compound	system	functional	remark	result
amorphous Ga-Zn oxide (Ga:Zn = 5:1)	Ga atom (bonded to 4 O; 3.01 Å from the defect) at an O vacancy holding two H (charge 0; as two H on metals; the missing O was bonded to 3 Ga; nearest metals Ga at 1.7 Å, Ga at 1.9 Å, Ga at 2.1 Å, Zn at 2.9 Å and Ga at 3.0 Å)	HSE06 on r2SCAN geometries	such values missed their lab check; a learned potential made the glass	⁷¹Ga QCC (C_Q) 17.8 MHz
indium gallium oxide (amorphous, 1 In per 5 Ga)	Ga atom (with a share of the trapped electrons; neighbours O at 1.94, 1.99 and 2.13 Å; nearest metal Ga at 2.92 Å; 1.89 Å from the defect) at an O vacancy (charge 0; the missing O was bonded to 3 Ga; nearest metals Ga at 1.9 Å, Ga at 2.2 Å, Ga at 2.4 Å, Ga at 2.6 Å and Ga at 3.9 Å)	LAK on r2SCAN geometries	such values missed their lab check; a learned potential made the glass; the sign means little, as η is near 1	⁷¹Ga QCC (C_Q) -27.9 MHz; electric field gradient asymmetry parameter 0.95